DFT results

Compound; Space group; Case; Theory; Remark; Result
hafnium silicon selenide (HfSiSe); No. 129; on the lattice of HfGeSe; PBEsol; -; "mean nearest-neighbour (NN) spacing 2.716 angstrom; mean Si-site bond distance (CN = 8) 2.693 angstrom"
RhNaS2; No. 164; +2% uniaxial strain along [11-20], other dimensions held; r²SCAN+D3(BJ)-ATM; -; low-frequency dielectric constant 12.0
K2PbSTe; P21/m; -; r²SCAN; -; "average ε∞ 5.009; directionally averaged long-wavelength refractive index 2.238"
IrNb; No. 123; -0.8% biaxial strain in the (110) plane; HSE06; -; "DOS within ~0.2 eV of EF 0.658 states/eV per atom; mean Fermi speed 7.327 10⁵ m/s; strain energy per atom 2.829 meV atom⁻¹; ⟨σ∥⟩ (tension positive) -3.623 GPa"
In7P2As2Sb3; I-4m2; -; r²SCAN; -; formation energy from the elements -0.29 eV atom⁻¹
K3Sc3Te5Se; Cm; -; HSE06; doubtful; electron effective mass 0.60 m0
Cs3KAuI2Cl; Pm; on the lattice of Cs3RbAuI2Cl; r²SCAN; -; "lowest zone-centre optic mode frequency (negative when imaginary) 22.80 cm-1; average ε∞ 2.763; directionally averaged long-wavelength refractive index 1.662"
ZrGa2-type Al2Ti; -; -2% biaxial strain in the (100) plane; PBEsol+DMFT; -; "largest screened d-shell local moment in the paramagnetic phase 0.132 μB; instantaneous d-shell moment (maximum over sites) 1.649 μB; m*/m_band 1.151"
GaTi2HfB; No. 123; -; HSE06; -; lowest zone-centre optic mode frequency (negative when imaginary) 106.0 cm-1
Ti2CdC; No. 160; -; HSE06; -; lowest zone-centre optic mode frequency (negative when imaginary) 84.42 cm-1
Sn2ClF5; No. 107; on the lattice of Pb2ClF5; PBEsol; -; lowest zone-centre optic mode frequency (negative when imaginary) 14.91 cm-1
PdMgSrGe2; No. 119; +3% shear strain between [100] and [001]; PBEsol; -; "DOS within ~0.2 eV of EF 0.333 states/eV per atom; strain energy per atom 2.859 meV atom⁻¹; τ_shear 1.498 GPa"